Calculated properties

At the BLYP level, cubic Ba2BiTaO6 (Fm-3m) shows a ΔE (vs. C2/m phase) of 20.04 meV per atom.
At the PET-OMAD-S (machine-learned potential) level, ordered Mg0.5Zn0.5O (R-3m) shows a ΔE (vs. C2/m phase) of 5.14 meV per atom.
At the r2SCAN level, paraelectric LiNbO3 (remark: doubtful: it includes the strain energy of another functional's geometry) shows a ΔE (vs. C2/m phase) of -30.48 meV per atom.